| compound | space group | theory | enthalpy of formation [eV/atom] | experimental value |
|---|---|---|---|---|
| ErIr3B2 | P6/mmm | DFT-r2SCAN | -0.8 | - |
| Yb<sub>2</sub>CoH<sub>5</sub> | I4mm, tetragonal | DFT-r2SCAN | -0.6 | - |
| PdSeF<sub>6</sub> | R-3, rhombohedral | DFT-r2SCAN | -1.5 | - |
| Zn<sub>9</sub>Ga<sub>2</sub>Al | P4/mmm, tetragonal | DFT-r2SCAN | 0.1 | - |
| Mn<sub>3</sub>ZnN | P2<sub>1</sub>/m, monoclinic | DFT-r2SCAN | -0.3 | - |
| KPb<sub>2</sub>BiCl<sub>8</sub> | P2/m, monoclinic | r2SCAN+rVV10 | -1.5 | - |
| LiTa<sub>2</sub>Ru<sub>3</sub> | P4/mmm, tetragonal | DFT-r2SCAN | -0.4 | - |
| La<sub>3</sub>MgC<sub>4</sub> | C2/m, monoclinic | DFT-r2SCAN | -0.2 | - |
| AcMg<sub>2</sub>NbN<sub>4</sub> | Pmn2<sub>1</sub>, orthorhombic | DFT-r2SCAN | -1.3 | - |
| K2SiO3 | P21/c | DFT-r2SCAN | -2.5 | K2SiO3 (phase not stated): formation enthalpy = -357.1 kcal/mol (single crystal, 298 K) |
| Ba<sub>2</sub>Ni<sub>2</sub>Zn<sub>7</sub> | P-1, triclinic | DFT-r2SCAN | -0.2 | - |
| ScZr2InB | P4/mmm | DFT-r2SCAN | -0.5 | - |
| Ce<sub>3</sub>GeO<sub>8</sub> | I-42m, tetragonal | DFT-r2SCAN | -3.2 | - |
| ZrTi<sub>4</sub>Zn | P4/mmm, tetragonal | DFT-r2SCAN | 0.0 | - |
| NbMnP2 | Pnma | DFT-r2SCAN | -0.8 | - |
| Zr<sub>2</sub>Ta | Cm, monoclinic | DFT-r2SCAN | 0.1 | - |